Ga2AsSb (Cm), -1.5% uniaxial strain along [100] | PBEsol | energy difference ΔE with respect to the unstrained lattice 1.832 meV atom⁻¹ | uniaxial stress σ (positive in tension) -1.565 GPa
Sc2N (P63mc), biaxially strained by +2.4% in the (11-20) plane | PET-MAD-S 1.6 (machine-learned potential) | energy difference ΔE with respect to the unstrained lattice 12.11 meV atom⁻¹ | average in-plane stress (tensile positive) 4.961 GPa
Bi4O7 (P-1), biaxially strained by -1.5% in the (100) plane | SevenNet-l3i5 (machine-learned potential) | energy difference ΔE with respect to the unstrained lattice 3.619 meV atom⁻¹ | average in-plane stress (tensile positive) -2.490 GPa
rutile GeO2, +3% [001]/[100] shear strain | r2SCAN | energy difference ΔE with respect to the unstrained lattice 4.180 meV atom⁻¹ | shear stress 4.756 GPa
CdZn5S4Se2 (P3m1), +6.75% [0001]/[11-20] shear strain | r2SCAN | energy difference ΔE with respect to the unstrained lattice 7.235 meV atom⁻¹ | shear stress 1.586 GPa
NaCl-type CdS, ε_[001] = +4.5%, uniaxial | vdW-DF-C09 | energy difference ΔE with respect to the unstrained lattice 14.56 meV atom⁻¹ | uniaxial stress σ (positive in tension) 4.820 GPa
AlBN2 (P-4m2), ε_biax = +1.5% in the (110) plane, all other strains zero | r2SCAN | energy difference ΔE with respect to the unstrained lattice 6.787 meV atom⁻¹ | average in-plane stress (tensile positive) 9.263 GPa
Zr2Pt2GaSb (I-42d), uniaxial [110] strain of +2.4%, laterally clamped | r2SCAN | energy difference ΔE with respect to the unstrained lattice 8.565 meV atom⁻¹ | uniaxial stress σ (positive in tension) 5.391 GPa
hexagonal perovskite Ba5Ta4O15, ε_[1-100] = +1.6%, uniaxial | PBEsol | energy difference ΔE with respect to the unstrained lattice 2.197 meV atom⁻¹ | uniaxial stress σ (positive in tension) 3.082 GPa
Mg6Ga3Si2Ge (C2), ε_biax = -2.4% in the (001) plane, all other strains zero | PET-OMAD-S (machine-learned potential) | energy difference ΔE with respect to the unstrained lattice 10.70 meV atom⁻¹ | average in-plane stress (tensile positive) -3.953 GPa
TaNbAsP (Pc), ε_biax = +1.5% in the (010) plane, all other strains zero | Hartree-Fock | energy difference ΔE with respect to the unstrained lattice 10.93 meV atom⁻¹ | average in-plane stress (tensile positive) 6.582 GPa
Cd3Zn2Se2Te3 (Imm2), +1% biaxial strain in the (010) plane | r2SCAN | energy difference ΔE with respect to the unstrained lattice 1.515 meV atom⁻¹ | average in-plane stress (tensile positive) 0.808 GPa
K3Sc3Se2STe3 (Cm), ε_[100] = -0.8%, uniaxial | PET-OMat-S (machine-learned potential) | energy difference ΔE with respect to the unstrained lattice 0.341 meV atom⁻¹ | uniaxial stress σ (positive in tension) -0.462 GPa
HfGeO4 (Cmmm), biaxially strained by +1% in the (001) plane | MACE-MPA-0 (machine-learned potential) | energy difference ΔE with respect to the unstrained lattice 2.172 meV atom⁻¹ | average in-plane stress (tensile positive) 3.068 GPa
CdZnTe2 (R3m), +4.5% [1-100]/[0001] shear strain | bond-order (force field) | energy difference ΔE with respect to the unstrained lattice 3.986 meV atom⁻¹ | shear stress 0.911 GPa
NbRuIrCo (Pmmm), biaxially strained by -0.8% in the (001) plane | MACE-MPA-0 (machine-learned potential) | energy difference ΔE with respect to the unstrained lattice 2.464 meV atom⁻¹ | average in-plane stress (tensile positive) -3.537 GPa
In2GaN3 (P-3m1), ε_[0001] = -0.75%, uniaxial | GFN1-xTB (tight binding) | energy difference ΔE with respect to the unstrained lattice 0.293 meV atom⁻¹ | uniaxial stress σ (positive in tension) -1.013 GPa
ZrGeO4 (Cmmm), ε_biax = -2.25% in the (010) plane, all other strains zero | PBEsol | energy difference ΔE with respect to the unstrained lattice 25.09 meV atom⁻¹ | average in-plane stress (tensile positive) -16.84 GPa
KHI2 (I4/mcm), ε_biax = +3% in the (001) plane, all other strains zero | r2SCAN | energy difference ΔE with respect to the unstrained lattice 6.152 meV atom⁻¹ | average in-plane stress (tensile positive) 0.865 GPa
ZnAl2O4 spinel, uniaxial [110] strain of -2.25%, laterally clamped | mBEEF | energy difference ΔE with respect to the unstrained lattice 5.310 meV atom⁻¹ | uniaxial stress σ (positive in tension) -8.398 GPa
Ba3LaO4 (C2/m), ε_biax = -4.5% in the (001) plane, all other strains zero | SevenNet-0 (machine-learned potential) | energy difference ΔE with respect to the unstrained lattice 46.50 meV atom⁻¹ | average in-plane stress (tensile positive) -8.790 GPa
Sr2Au3Ge (R-3m), biaxially strained by +0.75% in the (0001) plane | MACE-MPA-0 (machine-learned potential) | energy difference ΔE with respect to the unstrained lattice 0.512 meV atom⁻¹ | average in-plane stress (tensile positive) 0.465 GPa
gamma-CsPbI3, biaxially strained by +0.5% in the (001) plane | MACE-MPA-0 (machine-learned potential) | energy difference ΔE with respect to the unstrained lattice 0.125 meV atom⁻¹ | average in-plane stress (tensile positive) 0.082 GPa
Sr4SbTe2Cl (I4/mmm), +2.4% biaxial strain in the (100) plane | r2SCAN | energy difference ΔE with respect to the unstrained lattice 9.075 meV atom⁻¹ | average in-plane stress (tensile positive) 1.551 GPa